Computed values

A (111) film of Au (about 12 Å thick, with Ag for the outermost Au) was studied in BLYP, where its work function equals 4.58 eV.
Ag6AlSb [Pmm2] was studied in DFT-PBEsol, where its length of lattice vector a equals 4.663 angstrom, its lattice parameter b equals 5.954 angstrom, its length of lattice vector c equals 5.029 angstrom, its ρ equals 9.467 g/cc, its average nearest-neighbour interatomic distance equals 2.849 angstrom and its average distance between Al and its 12 nearest neighbours equals 2.882 angstrom.
Within DFT-PBE, Sc3TiN4 [Pm-3m] is found to have a length of lattice vector a of 4.436 angstrom.
The (1 1 0) facet of Ru2PtNi [Pmmm] (8.7 Å film) was studied in DFT (r2SCAN), where its DOS within ~0.2 eV of EF equals 1.477 states/eV per atom.
Within DFT (LDA), SnGeSiN4 [P2_1/m] is found to have a wavenumber of the lowest-lying optical phonon at the Brillouin zone centre (negative if imaginary) of 83.20 1/cm, a ⟨ε∞⟩ of 5.098 and a mean long-wavelength refractive index of 2.258.
A (101) film of AgO (about 8 Å thick, with C for the outermost O) was studied in DFT-PBEsol, where its average nearest-neighbour interatomic distance equals 2.022 angstrom, its distance between the outermost atomic planes equals 6.452 angstrom and its distance from a substituted site to the nearest host atom in the film equals 1.943 angstrom.
Within HSE06@PBE, the (1 0 0) facet of alpha-cristobalite SiO2 [P4_32_12] (5.1 Å film) is found to have an electron affinity of 2.47 eV. Experimentally, SiO2 (phase not stated) has an electron affinity of 0.9 eV.
Sr_K (site 2 of 3) in K5Cl4Br [R-3m] (6.67% Sr) was studied in DFT-PBE, where its length of lattice vector a equals 4.605 angstrom, its length of lattice vector c equals 56.13 angstrom, its mean dopant–neighbour distance over the 6 closest atoms equals 2.974 angstrom and its relative variation of the volume per atom equals 2.583 %.